First-principles data

We ran r2SCAN-D4//ωB97X-D3(BJ) on the gas-phase dissociative electron attachment e⁻ + SnH2Me → SnHMe⁻ + H (remark: not checked against measurements) and found that its thermochemical threshold at 0 K is 1.02 eV.
When a lone copper atom on ruthenium (0001) carrying 25% of a monolayer of oxygen is calculated with transition-state theory on RPBE with r2SCAN+rVV10's prefactor (remark: not checked against measurements; the added element's arrangement is assumed), the jump rate per path along the easiest diffusion direction at 25 °C is 2.6e+07 s⁻¹, the jump rate per path along the easiest diffusion direction at 100 °C is 2.5e+08 s⁻¹, the jump rate per path along the easiest diffusion direction at 250 °C is 3.4e+09 s⁻¹ and the jump rate per path along the easiest diffusion direction at 400 °C is 1.4e+10 s⁻¹.
When MoOBr4* dissociation to MoOBr3* + Br* over the hexagonal MoSi2(10-11) surface with Si termination is calculated with optB88-vdW//rev-vdW-DF2 (remark: this method puts whole depositions too far uphill; the surface itself rearranges), the ΔE_rxn (species adsorbed separately) is -1.07 eV.
When Ni* on Ni/Si-terminated NiSi(111) (1.16 nm² cell) is calculated with rev-vdW-DF2 (remark: the surface itself rearranges; lies above a mixture of thinner and denser layers in rev-vdW-DF2; may be far too high, as forms that rebuild the surface were set aside), the work function for an areal density of 13.0 adsorbates per nm² is 5.01 eV and the average Bader charge per adsorbate at a coverage of 13.0 nm⁻² is -0.28 e.
We ran RPBE-D3//r2SCAN+rVV10 on ZnEt2 adsorbed on bare AlN(10-10) (coverage 0.59 per nm², reacted: split into ZnC2H5 (on N) and C2H5 (on Al), 1 Zn-C bond opened) (remark: not checked against measurements; other products may be lower) and found that its reaction energy for chemisorption from the gas, with reaction at the surface (negative = exothermic) is -2.58 eV.
When a system of two uncharged Ca atoms in free space (lowest electronic state found, relative to the separate atoms) is calculated with scalar-relativistic ωB97M-V (remark: not checked against measurements), the interaction potential at an internuclear distance of 0.5 Å is 885.6 eV, the interaction potential at an internuclear distance of 0.6 Å is 537.8 eV, the interaction potential at an internuclear distance of 0.7 Å is 338.1 eV, the interaction potential at an internuclear distance of 0.8 Å is 210.3 eV, the interaction potential at an internuclear distance of 0.9 Å is 134.5 eV and the interaction potential at an internuclear distance of 1 Å is 92.90 eV.
We ran PBEsol ΔSCF on r2SCAN+rVV10 geometries on a B atom (in B2H5; bonded to 4 H and B) of reacted B2H6 (split into B2H5 (on Co and Si) and H (on Co)) on (111)-oriented CoSi2 with a bare surface ending in the atomic planes Si, Co, Si (coverage 0.91 per nm²) (remark: its lab check passed, but had no case like this; other products may be lower) and found that its Fermi-referenced B 1s XPS binding energy calibrated to a single measured peak is 189.57 eV.
We ran DFT-PBEsol on a 4-atom W cluster on TiN(111), with a full layer of O in the places of the next N, and H on one O in three (unreacted with the surface) (remark: the same calculation in r2SCAN+rVV10 missed its lab check; a much lower form may have been missed; rests on an intact structure that is metastable against reacting with the surface; the flat form may be barely stable, or a saddle; an idealized termination) and found that its energy of the heaped or upright form less the flat-lying form is -4.55 eV.
When the point defect Ti_Si in PtSi in Pnma, no. 62 is calculated with DFT-r2SCAN (remark: not checked against measurements; the crystal distorts easily, so it may depend on the cell), the relative formation energy of Ti (most stable site = 0) under extreme Pt-rich conditions, at which a native defect forms at no energy cost is 0.56 eV, the relative formation energy of Ti (most stable site = 0) under extreme Si-rich conditions, at which a native defect forms at no energy cost is 1.67 eV and the E_f − E_f,min for Ti sites at mid-range chemical potentials is 1.11 eV.
When interstitial O in amorphous Ga-Zn oxide (Ga:Zn = 2:1) (at a site where it rests at charge 0 as a peroxide ion, with O bonded to Ga at 1.85 Å, Ga at 1.97 Å, and O bonded to Zn at 2.03 Å, Ga at 2.13 Å) is calculated with DFT-HSE06 (remark: a learned potential made the glass; not checked against measurements, and a related check on crystals missed; one site in one model), the (0/2-) charge transition level above the VBM is 1.36 eV.
When the aqueous cleavage of the Si-O bond of Si(OH)2-O in the ring Si(OH)2O(Si(OH)2O)2 (a cluster model of strained SiO2) by HF with H3O⁺ (3 further explicit waters, etchant at 1 mol/L, its parts already together, associative path) is calculated with LC-ωPBE-D3(BJ)/SMD//B3LYP-D4 (remark: this method missed its lab check; the change with temperature is unreliable), the log10 of the Eyring rate constant per bond (s⁻¹) at 80 °C and 1 M preassociated etchant is 3.1.
We ran PBEsol on r2SCAN geometries on an extra In atom in amorphous SiOₓ with x = 1.5 (charge +1, Fermi level at mid-gap, mean over cells' lowest sites) (remark: not checked against measurements; the glass is a bond-switching model) and found that its heat of solution relative to bulk In is 1.31 eV and its solution energy relative to an isolated In atom is -1.42 eV.
When CH3CHCHN(CH3)CH3 on Al-terminated θ-CuAl2(001) is calculated with r2SCAN+rVV10//rev-vdW-DF2 (remark: the same calculation in rev-vdW-DF2 missed its lab check), the adsorption energy E_ads (negative = bound) is -1.86 eV and the formation energy referenced to gas-phase CH4, NH3 and H2 is 3.79 eV.
We ran DFT-r2SCAN on an added indium atom in amorphous SiO2 of normal density made by bond switching (charge 0, mean over cells' lowest sites) (remark: not checked against measurements; the glass is a bond-switching model) and found that its heat of solution relative to bulk In is 2.12 eV and its solution energy relative to an isolated In atom is -0.28 eV.
When O on C's site next to a vacancy of C in 4H-SiC in P63mc (4H polytype, charge -1, spin 1/2, on the hexagonal site of C and the quasi-cubic site of C, about Cs symmetry, nucleus: Si with 3 C at 1.89 to 1.94 Å and 1 Si at 2.30 Å, 2.3 Å from the atom with the most spin) is calculated with DFT-HSE06 (remark: the isotropic part lacks core polarization), the isotropic part of the ²⁹Si hyperfine tensor is 25.0 MHz and the anisotropic ²⁹Si hyperfine constant b (A∥ = a + 2b) is 1.74 MHz.
We ran a collision-limit estimate on ωB97M-V//PBE0-D3(BJ) on the gas-phase reaction SbH2(OSiMe3) → SbH2 + OSiMe3 (remark: not checked against measurements) and found that its log10 of the upper limit to the high-pressure-limit rate constant (s⁻¹) at 200 °C is -18.2, its log10 of the upper limit to the high-pressure-limit rate constant (s⁻¹) at 300 °C is -11.8 and its log10 of the upper limit to the high-pressure-limit rate constant (s⁻¹) at 400 °C is -7.3.